Calculated properties

Calculations on CsCl-type LiMg (at a pressure of 6 GPa) with PBE yield a lattice constant a of 3.244 Å, a density of 1.520 g/cm³, a mean distance to the nearest neighbour of 2.810 Å, a shortest distance from Mg to its first shell of neighbours of 2.810 Å, a longest distance from Mg to its first shell of neighbours of 2.810 Å and a change in volume of -15.56 %.

Calculations on Rb$_{4}$PtPdF$_{12}$ (#166) with PBE yield a lattice constant a of 6.222 Å, a lattice constant c of 30.48 Å, a density of 4.248 g/cm³, a mean distance to the nearest neighbour of 2.213 Å, a shortest distance from F to its first shell of neighbours of 1.942 Å and a longest distance from F to its first shell of neighbours of 1.971 Å.